DFT (r2SCAN) predicts that neutral interstitial nitrogen in gallium aluminum nitride Ga5AlN6 (space group C222) (24-atom supercell, elemental reference states) has a formation energy of 4.85 eV. optB88-vdW gives a neutral vacant molybdenum site (next to 2 Mo and 6 Nb) in Nb-W-Mo compound Nb5W2Mo5 (space group C2/m) (36-atom supercell, elemental reference states) (remark: doubtful: it includes the strain energy of another functional's geometry) a formation energy of 3.21 eV. DFT (r2SCAN) predicts that a neutral vacant platinum site in half-Heusler MgPtSn (24-atom supercell, elemental reference states) has a formation energy of 2.40 eV. DFT-LDA gives a neutral Cu vacancy (site 1 of 4) in Au2Cu4Sn3Bi3 (space group P3m1) (36-atom cell, from the pure elements) (remark: doubtful: it includes the strain energy of another functional's geometry) a formation energy of 0.35 eV. r2SCAN+D3(BJ) predicts that a neutral Sn vacancy (site 2 of 3) in ZrSn3S7Se (space group P3m1) (36-atom cell, from the pure elements) has a formation energy of 6.43 eV. PET-OMAD-S (machine-learned potential) gives a neutral vacant zinc site in Hf-Rh-Zn compound HfRh2Zn (space group P4/mmm) (32-atom supercell, elemental reference states) a formation energy of 2.30 eV. DFT (PBEsol) gives a neutral vacant lead site in cesium lead fluoride CsPb2F5 (space group I4/mmm) (32-atom supercell, elemental reference states) a formation energy of 3.75 eV. hybrid DFT (HSE06) gives a neutral vacant tin site in La-Sc-Sn compound La9ScSn2 (space group P4/mmm) (24-atom supercell, elemental reference states) (remark: doubtful: it includes the strain energy of another functional's geometry) a formation energy of 3.80 eV. DFT (r2SCAN) predicts that a neutral vacant oxygen site in lanthanum nickel titanium oxide La2NiTiO6 (space group R-3) (30-atom supercell, elemental reference states) (remark: not the ground state) has a formation energy of 5.57 eV. PET-OMat-S+D3(BJ) (machine-learned potential) predicts that a neutral vacant gallium site in indium gallium aluminum antimonide InGaAl4Sb6 (space group Pm) (48-atom supercell, elemental reference states) has a formation energy of 1.78 eV. hybrid DFT (HSE06) predicts that a neutral W vacancy (next to 4 Mo and 4 W) in NbW3Mo2 (space group P4/mmm) (24-atom cell, from the pure elements) (remark: doubtful: it includes the strain energy of another functional's geometry) has a formation energy of 4.97 eV. DFT (r2SCAN) gives neutral interstitial iridium in barium scandium iridium oxide BaScIrO6 (space group P312) (27-atom supercell, elemental reference states) (remark: doubtful) a formation energy of -1.80 eV. hybrid DFT (HSE06) gives a neutral oxygen interstitial defect in zirconium niobium nitride ZrNb5N6 (space group R32) (48-atom supercell, elemental reference states) (remark: doubtful: it includes the strain energy of another functional's geometry) a formation energy of 0.84 eV. DFT (r2SCAN) predicts that a neutral vacant cobalt site (next to 2 Co and 10 Pt) in Co-Pt compound Co3Pt13 (space group Amm2) (32-atom simulation cell, Co-rich chemical potentials) has a formation energy of 0.91 eV. DFT (r2SCAN) predicts that a neutral oxygen interstitial defect in Ge2C (space group I41/amd) (30-atom simulation cell, C-rich chemical potentials) has a formation energy of -1.64 eV. hybrid DFT (HSE06) predicts that a neutral B interstitial in Mg4YPt2 (space group P42/mnm) (28-atom cell, from the pure elements) (remark: doubtful: it includes the strain energy of another functional's geometry) has a formation energy of 1.06 eV.